DFT results

compound	symmetry	case	method	result
TiAl2	I41/amd	chromium replacing aluminum (next to 8 Al and 4 Ti), 1 in 16	r2SCAN+rVV10	density of states within about 0.4 eV of the Fermi level 0.480 states/eV per atom
Sc6As5Se	C2/m	-	r2SCAN+rVV10+SOC	density of states within about 0.4 eV of the Fermi level 0.199 states/eV per atom
Ni4AlGe	Pmc21	neutral Ni vacancy (next to 3 Al, 2 Ge and 8 Ni), 24-atom cell	HISS	density of states within about 0.4 eV of the Fermi level 0.276 states/eV per atom
Au8AgZn5	I-4	indium replacing zinc (site 1 of 2), 1 in 10	mTASK	density of states within about 0.4 eV of the Fermi level 0.244 states/eV per atom
ScFe4Ga	F-43m	neutral vacancy on the scandium sublattice, 24-atom cell	r2SCAN+rVV10	density of states within about 0.4 eV of the Fermi level 0.734 states/eV per atom; spin polarisation near the Fermi level -37.66 %; net spin moment of the cell 37.33 μB; largest spin moment on one atom 2.628 μB
PuCo2	Fd-3m	-	DFT (r2SCAN)	density of states within about 0.4 eV of the Fermi level 2.144 states/eV per atom; spin polarisation near the Fermi level 35.66 %; largest spin moment on one atom 4.460 μB
Mo2IrCo	P4/mmm	manganese replacing cobalt, 1 in 8	DFT-PBEsol	density of states within about 0.4 eV of the Fermi level 0.797 states/eV per atom
AuCu5	Cmmm	neutral vacancy on the gold sublattice, 36-atom cell	rev-vdW-DF2	density of states within about 0.4 eV of the Fermi level 0.308 states/eV per atom